transfer of one H atom from adsorbed cyclo[CH(CH2CH3)CH2CH2CH2CH2] to the surface, giving cyclo[C(CH2CH3)CH2CH2CH2CH2]*, on the aluminum-terminated (100) facet of NiAl; rev-vdW-DF2 (remark: this method missed its lab check; further bonds break past the saddle); reaction barrier measured from the adsorbed reactant: 1.13 eV; transition-state energy referenced to the vapour-phase reactant: 0.58 eV
SiH3CH3* → CH3* + SiH3* on PF3-precovered (2.6 nm⁻²) Ni/Si-terminated NiSi(111), periodic surface cell of 1.16 square nanometres; optB88-vdW//rev-vdW-DF2 (remark: the same calculation in rev-vdW-DF2 missed its lab check on clean surfaces' barriers); reaction barrier measured from the adsorbed reactant: 1.59 eV; Ea of the reverse step, with the products adsorbed apart as the reference: 2.87 eV; transition-state energy referenced to the vapour-phase reactant: 1.12 eV
O-transfer step from adsorbed OCHC(C)CHO to the Ir(100) surface, OCHC(C)CHO* → CHC(C)CHO* + O*; r2SCAN+rVV10//rev-vdW-DF2 (remark: the same calculation in rev-vdW-DF2 missed its lab check); reaction barrier measured from the adsorbed reactant: 1.56 eV
reaction AlH(CH3)2* → AlH(CH3)* + CH3* on Al-terminated RuAl(100) precovered with 1.9 dmbd per nm², 1.61 nm² cell, dmbd: 2,3-dimethylbutadiene; optB88-vdW//rev-vdW-DF2 (remark: the same calculation in rev-vdW-DF2 missed its lab check on clean surfaces' barriers); reaction barrier measured from the adsorbed reactant: 0.86 eV; transition-state energy referenced to the vapour-phase reactant: -0.94 eV